Simulation summary

Crystal & Space group & Method & Result \\
\hline
CuGaP & Pmm2, #25 & r²SCAN+rVV10 & cell volume per atom 17.0 Å3/atom \\
BaCu$_2$Te$_2$ & I4/mmm, #139 & r²SCAN+rVV10 & density 6.78 g/cm^3; cohesive energy 3.90 eV per atom \\